DFT results

amorphous Si64B22Zr14 oxide by DFT (r2SCAN) (remark: a learned potential made the glass) -> static k value 5.165
amorphous As32Ge18Se31S19 by DFT (r2SCAN) (remark: a learned potential made the glass) -> static k value 9.218
amorphous 47.1Ga2O3–41.2SnO2–11.8HfO2 (mol%) by DFT (r2SCAN) (remark: a learned potential made the glass) -> static k value 13.818
amorphous Al73Si15Na12 oxide by DFT (r2SCAN) (remark: a learned potential made the glass) -> static k value 8.061
amorphous Bi13Al8Te79 oxide by DFT (r2SCAN) (remark: a learned potential made the glass) -> static k value 24.401
amorphous Ti64Hf14Nb13Si9 oxide by DFT (r2SCAN) (remark: a learned potential made the glass) -> static k value 22.931
amorphous 55SnO2–28.1ZrO2–9.9Al2O3–7In2O3 (mol%) by DFT (r2SCAN) (remark: a learned potential made the glass) -> static k value 15.659
amorphous 59Ta2O5–41La2O3 (mol%) by DFT (r2SCAN) (remark: a learned potential made the glass) -> static k value 19.880